Compound, Space group, Case, Theory, Remark, Result
BaYCuNiO5, P4mm, "neutral copper vacancy (V_Cu), 36-atom supercell", r²SCAN, -, density of states within about 0.4 eV of the Fermi level 0.242 states/eV per atom; spin polarisation near the Fermi level 53.98 %; net spin moment of the cell 2.985 μB; largest spin moment on one atom 1.063 μB
tantalum germanide TaGe2, P3_212, "tungsten dopant on a tantalum site (W_Ta), substitution level 1/9", GGA-PBEsol, -, density of states within about 0.4 eV of the Fermi level 0.324 states/eV per atom
Sc4GeS2, P2_1/m, "aluminum dopant on a germanium site (Al_Ge), substitution level 1/4", TM, -, density of states within about 0.4 eV of the Fermi level 0.644 states/eV per atom
Ca2CoCuN2, Pmmm, -, GGA-PBEsol, -, density of states within about 0.4 eV of the Fermi level 0.434 states/eV per atom; largest spin moment on one atom 0.807 μB
ordered SnS0.75Se0.5Te0.75, P3m1, "neutral selenium vacancy (V_Se) (site 2 of 2), 36-atom supercell", r2SCAN+D3(BJ), -, density of states within about 0.4 eV of the Fermi level 0.227 states/eV per atom
zirconium niobium silicide Zr2NbSi2, P4/mbm, "neutral interstitial hydrogen atom (H_i), 30-atom supercell", HSE12s, -, density of states within about 0.4 eV of the Fermi level 0.334 states/eV per atom
Ag-Cu-Ni compound Ag4CuNi4, C2/m, -, GGA-PBEsol, -, density of states within about 0.4 eV of the Fermi level 1.032 states/eV per atom; spin polarisation near the Fermi level -39.26 %; largest spin moment on one atom 0.451 μB; energy of mixing from Ag4Cu5 and Ag4Ni5 in the C2/m structure 11.28 meV/atom
ordered PtS0.25Se1.75, P3m1, -, vdW-DF-cx, -, density of states within about 0.4 eV of the Fermi level 0.215 states/eV per atom
B2 TiRu, -, "manganese dopant on a titanium site (Mn_Ti), 12.5% Mn-doped", r²SCAN, -, density of states within about 0.4 eV of the Fermi level 0.426 states/eV per atom; spin polarisation near the Fermi level 38.24 %; net spin moment of the cell 4.159 μB; largest spin moment on one atom 3.901 μB
yttrium zinc nitride Y4ZnN3, P6_3/mmc, "neutral yttrium-on-zinc antisite (Y_Zn), 48-atom supercell", r2SCAN+rVV10, -, density of states within about 0.4 eV of the Fermi level 0.417 states/eV per atom
A15 Nb3Si, Pm-3n, "lithium dopant on a niobium site (Li_Nb), substitution level 1/24", vdW-DF3-opt1, -, density of states within about 0.4 eV of the Fermi level 0.936 states/eV per atom
hafnium zirconium vanadium selenide Hf2ZrVSe8, P2/m, "niobium dopant on a hafnium site (Nb_Hf) (site 1 of 2), substitution level 1/4", BEEF-vdW, -, density of states within about 0.4 eV of the Fermi level 0.284 states/eV per atom; spin polarisation near the Fermi level 62.82 %; net spin moment of the cell 3.005 μB; largest spin moment on one atom 1.604 μB
Mg-Sc-Cu-Ga compound MgScCu2Ga2, P-3m1, "gold dopant on a copper site (Au_Cu), substitution level 1/12", r2SCAN+rVV10+SOC, -, density of states within about 0.4 eV of the Fermi level 0.395 states/eV per atom
gold aluminum germanide Au32Al15Ge, I4/mmm, -, LDA, -, density of states within about 0.4 eV of the Fermi level 0.235 states/eV per atom
Si3CGe2, Imm2, "neutral carbon self-interstitial (C_i), 30-atom supercell", GFN1-xTB (tight binding), -, density of states within about 0.4 eV of the Fermi level 0.147 states/eV per atom
lanthanum iridium boride La2Ir5B4, Fmmm, "neutral boron vacancy (V_B), 33-atom supercell", vdW-DF3-opt2, -, density of states within about 0.4 eV of the Fermi level 0.227 states/eV per atom
Cr-Rh compound CrRh8, I4/mmm, -, HSE, -, density of states within about 0.4 eV of the Fermi level 0.747 states/eV per atom
NbW2S3Te3, Cm, "arsenic dopant on a sulfur site (As_S) (site 2 of 3), substitution level 1/9", optB88-vdW, -, density of states within about 0.4 eV of the Fermi level 0.349 states/eV per atom
tin germanide Sn2Ge5, P-1, "phosphorus dopant on a germanium site (P_Ge) (site 2 of 5), substitution level 1/20", optB86b-vdW, -, density of states within about 0.4 eV of the Fermi level 0.159 states/eV per atom
Rh-Co-Hg-Ga compound RhCoHgGa, F-43m, -, r²SCAN, -, density of states within about 0.4 eV of the Fermi level 0.542 states/eV per atom; spin polarisation near the Fermi level -25.10 %; largest spin moment on one atom 1.629 μB
A15 Cr3Ge, -, "platinum dopant on a germanium site (Pt_Ge), substitution level 1/8", TM, -, density of states within about 0.4 eV of the Fermi level 0.779 states/eV per atom
Y-Ni-Zn compound YNiZn11, P-1, "neutral zinc vacancy (V_Zn) (next to 10 Zn), 26-atom supercell", WC, -, density of states within about 0.4 eV of the Fermi level 0.406 states/eV per atom
UCo5Si3, P4/mmm, -, PBEsol+SOC, doubtful, "density of states within about 0.4 eV of the Fermi level 1.544 states/eV per atom; largest spin moment on one atom 1.100 μB; largest orbital moment on one atom, in size 0.096 μB"
magnesium antimonide Mg7Sb, P-6m2, "neutral magnesium vacancy (V_Mg) (site 3 of 3), 48-atom supercell", HSE, doubtful, density of states within about 0.4 eV of the Fermi level 0.355 states/eV per atom